formula  symmetry  method  remark  ΔH_mix relative to TiIrNi2Ge2 (P4mm) and HfIrNi2Ge2 (P4mm) [meV/atom]
HfTiIr2Ni4Ge4  I4mm  SevenNet-0 (machine-learned potential)  doubtful: the cell and its end members may not have kept one structure  2.789